GFN1-xTB (tight binding) run on ordered Ge₀.₂₅Si₀.₇₅ (#115), in the SnSi₃ lattice finished: softest optical mode frequency at q = 0 (negative if unstable) = 112.5 cm-1
r2SCAN run on cubic Laves phase yttrium dialuminide finished: softest optical mode frequency at q = 0 (negative if unstable) = 165.3 cm-1
PBE run on Sc₂GaN₃ (#71), in the Sc₂InN₃ lattice finished: softest optical mode frequency at q = 0 (negative if unstable) = -88.87 cm-1
PBE run on CaMgAsI (#25) finished: softest optical mode frequency at q = 0 (negative if unstable) = 39.32 cm-1, average ε∞ = 5.337, orientationally averaged refractive index in the long-wavelength limit = 2.310
PBEsol run on MgHgSeTe (R3m) finished: softest optical mode frequency at q = 0 (negative if unstable) = 29.77 cm-1
PBEsol run on wurtzite aluminium arsenide finished: softest optical mode frequency at q = 0 (negative if unstable) = 66.82 cm-1
revPBE+D3(BJ) run on PbSnPAs (#160), in the PbSnPSb lattice finished: softest optical mode frequency at q = 0 (negative if unstable) = 34.50 cm-1
WC run on C15 ScAl2 (Fd-3m), +1.5% biaxial strain in the (001) plane finished: softest optical mode frequency at q = 0 (negative if unstable) = 146.5 cm-1
PET-OMat-S (machine-learned potential) run on hcp Rh (P63/mmc), at 4.5 GPa finished: softest optical mode frequency at q = 0 (negative if unstable) = 137.2 cm-1
rev-vdW-DF2 run on BN (Fmm2), +4.5% biaxial strain in the (010) plane, other dimensions held finished: softest optical mode frequency at q = 0 (negative if unstable) = 749.5 cm-1
MACE-MPA-0 (machine-learned potential) run on Sr₂RuSnO₆ (#87) finished: softest optical mode frequency at q = 0 (negative if unstable) = -70.85 cm-1
GFN1-xTB (tight binding) run on AlB₄N₃As₂ (#8) (remark: doubtful: it relaxed to a cell whose proportions differ from the given one's by over 8%) finished: softest optical mode frequency at q = 0 (negative if unstable) = -173.0 cm-1
PET-MAD-S 1.6 (machine-learned potential) run on ordered Ta₀.₅Nb₀.₅As₀.₂₅P₀.₇₅ (#8) finished: softest optical mode frequency at q = 0 (negative if unstable) = 119.3 cm-1
WC run on SiGe (Pmma), +2.4% biaxial strain in the (100) plane finished: softest optical mode frequency at q = 0 (negative if unstable) = 105.5 cm-1
CHGNet 0.3.0 (machine-learned potential) run on hexagonal lithium iodide finished: softest optical mode frequency at q = 0 (negative if unstable) = 20.56 cm-1
r2SCAN run on zinc-blende GeC (F-43m), +3.6% uniaxial strain along [111], other dimensions held finished: softest optical mode frequency at q = 0 (negative if unstable) = 617.2 cm-1, average ε∞ = 7.835, orientationally averaged refractive index in the long-wavelength limit = 2.799, birefringence (ne − no) = 0.114